First-principles data

| crystal | system | functional | remark | result |
|---|---|---|---|---|
| inward fluorine diffusion at TaSi2(10-12) (Si-terminated) | F at 1.0 at./nm², from its strongest binding site on the surface to its strongest within 2.15 Å below it | rev-vdW-DF2 + harmonic transition-state theory | not checked against measurements | log₁₀[k(200 °C)/s⁻¹] -23.0; log₁₀[k(300 °C)/s⁻¹] -16.9; log₁₀[k(400 °C)/s⁻¹] -12.6 |
| gas-phase reaction Al(N(CH3)2)2(EtCp) → AlH(N(CH3)2)(EtCp) + CH3NCH2 | - | transition-state theory on ωB97M(2)//PBE0-D3(BJ) with Lindemann falloff | the same calculation in ωB97M-V missed its lab check on main-group rates | log10 of the rate coefficient in s⁻¹ at 300 °C with N2 as bath gas at 100 Pa -3.4 |